{"compound": "rutile GeO2", "space_group": "P42/mnm", "system": "complex of an O vacancy and Al at the Ge position, charge 0, spin 1/2, about C2v symmetry, nucleus: O with 3 Ge at 1.88 to 1.90 Å, 1.9 Å from the atom with the most spin, mean of 4 alike", "method": "hybrid DFT (HSE06)", "remark": "this charge is never the stable one", "principal ¹⁷O hyperfine value (smallest in size) [MHz]": -43.4, "principal ¹⁷O hyperfine value (middle in size) [MHz]": -43.7, "principal ¹⁷O hyperfine value (largest in size) [MHz]": -58.3, "core-polarization part of the isotropic ¹⁷O hyperfine coupling [MHz]": 3.05}
{"compound": "ferroelectric orthorhombic HfO2", "system": "complex of F at the O position and F at the O position, charge -1, spin 1/2, on the O site with 3 Hf at a mean 2.10 Å and the O site with 4 Hf at a mean 2.18 Å, about C1 symmetry, nucleus: O with 3 Hf at 2.02 to 2.18 Å, 2.18 Å from the atom with the most spin", "method": "hybrid DFT (HSE06)", "remark": "this charge is never the stable one; the electron may be partly the host's own", "principal ¹⁷O hyperfine value (smallest in size) [MHz]": -9.79, "principal ¹⁷O hyperfine value (middle in size) [MHz]": -9.85, "principal ¹⁷O hyperfine value (largest in size) [MHz]": -20.1, "core-polarization part of the isotropic ¹⁷O hyperfine coupling [MHz]": 2.30}
{"compound": "monoclinic ZrO2", "space_group": "P21/c", "system": "complex of N at the O position and F at the O position, charge +1, spin 1/2, on the O site with 3 Zr at a mean 2.09 Å and the O site with 3 Zr at a mean 2.09 Å, about C1 symmetry, nucleus: O with 3 Zr at 2.05 to 2.19 Å, 2.8 Å from the atom with the most spin", "method": "hybrid DFT (HSE06)", "remark": "this charge is never the stable one", "principal ¹⁷O hyperfine value (smallest in size) [MHz]": -4.31, "principal ¹⁷O hyperfine value (middle in size) [MHz]": -4.60, "principal ¹⁷O hyperfine value (largest in size) [MHz]": -19.9, "core-polarization part of the isotropic ¹⁷O hyperfine coupling [MHz]": 4.13}
{"compound": "monoclinic Ga2O3", "system": "Ca at the Ga position, charge 0, spin 1/2, on the Ga site with 6 O at a mean 2.00 Å, about C1 symmetry, nucleus: O with 3 Ga at 1.84 to 1.97 Å, 2.81 Å from the atom with the most spin", "method": "hybrid DFT (HSE06)", "principal ¹⁷O hyperfine value (smallest in size) [MHz]": -1.80, "principal ¹⁷O hyperfine value (middle in size) [MHz]": -2.06, "principal ¹⁷O hyperfine value (largest in size) [MHz]": -32.5, "core-polarization part of the isotropic ¹⁷O hyperfine coupling [MHz]": 8.43}
{"compound": "theta-Al2O3", "system": "complex of Si at the Al position and N at the O position, charge +1, spin 1/2, on the Al site with 4 O at a mean 1.77 Å and the O site with 3 Al at a mean 1.79 Å, about C1 symmetry, nucleus: O with 1 Si at 1.64 Å and 2 Al at 1.97 to 1.98 Å, 2.69 Å from the atom with the most spin", "method": "hybrid DFT (HSE06)", "principal ¹⁷O hyperfine value (smallest in size) [MHz]": 0.87, "principal ¹⁷O hyperfine value (middle in size) [MHz]": 0.95, "principal ¹⁷O hyperfine value (largest in size) [MHz]": -11.0, "core-polarization part of the isotropic ¹⁷O hyperfine coupling [MHz]": 2.98}
{"compound": "InGaZnO4", "space_group": "P2/m", "system": "complex of Mg at the Zn position and Li at the Zn position, Ga and Zn ordered in rows, charge 0, spin 1/2, about C1 symmetry, nucleus: O with 2 Ga at 1.86 to 2.11 Å and 2 Zn at 2.03 to 2.04 Å, 2.65 Å from the atom with the most spin", "method": "hybrid DFT (HSE06)", "principal ¹⁷O hyperfine value (smallest in size) [MHz]": 3.97, "principal ¹⁷O hyperfine value (middle in size) [MHz]": 4.18, "principal ¹⁷O hyperfine value (largest in size) [MHz]": -24.6, "core-polarization part of the isotropic ¹⁷O hyperfine coupling [MHz]": 7.85}
{"compound": "A-La2O3", "system": "C at the O position, charge 0, spin 1, on the O site with 6 La at a mean 2.73 Å, about C2h symmetry, nucleus: O with 4 La at 2.34 to 2.44 Å, 5.07 Å from the atom with the most spin, mean of 4 alike", "method": "hybrid DFT (HSE06)", "principal ¹⁷O hyperfine value (smallest in size) [MHz]": -1.12, "principal ¹⁷O hyperfine value (middle in size) [MHz]": -1.23, "principal ¹⁷O hyperfine value (largest in size) [MHz]": -3.34, "core-polarization part of the isotropic ¹⁷O hyperfine coupling [MHz]": 0.56}
{"compound": "cubic In2O3", "system": "complex of Mg at the In position and Ge at the In position, charge +1, spin 1/2, on the In site with 6 O at a mean 2.18 Å and the In site with 6 O at a mean 2.19 Å, about C1 symmetry, nucleus: O with 1 Mg at 2.09 Å and 3 In at 2.21 to 2.23 Å, 2.53 Å from the atom with the most spin", "method": "hybrid DFT (HSE06)", "remark": "a lower, rearranged state exists", "principal ¹⁷O hyperfine value (smallest in size) [MHz]": -5.54, "principal ¹⁷O hyperfine value (middle in size) [MHz]": -5.86, "principal ¹⁷O hyperfine value (largest in size) [MHz]": -79.2, "core-polarization part of the isotropic ¹⁷O hyperfine coupling [MHz]": 21.3}
{"compound": "rock-salt MgO", "system": "complex of a Mg vacancy and Na at the Mg position, charge 0, spin 3/2, about Cs symmetry, nucleus: O with 5 Mg at 2.13 to 2.22 Å, 2.9 Å from the atom with the most spin", "method": "hybrid DFT (HSE06)", "principal ¹⁷O hyperfine value (smallest in size) [MHz]": 22.5, "principal ¹⁷O hyperfine value (middle in size) [MHz]": 23.2, "principal ¹⁷O hyperfine value (largest in size) [MHz]": -91.0, "core-polarization part of the isotropic ¹⁷O hyperfine coupling [MHz]": 32.0}
{"compound": "alpha-quartz SiO2", "system": "complex of Zr at the Si position and Zr at the Si position, charge +1, spin 1/2, about C1 symmetry, nucleus: O with 1 Si at 1.62 Å and 1 Zr at 1.93 Å, 2.47 Å from the atom with the most spin", "method": "hybrid DFT (HSE06)", "principal ¹⁷O hyperfine value (smallest in size) [MHz]": -7.38, "principal ¹⁷O hyperfine value (middle in size) [MHz]": -7.90, "principal ¹⁷O hyperfine value (largest in size) [MHz]": -42.5, "core-polarization part of the isotropic ¹⁷O hyperfine coupling [MHz]": 9.44}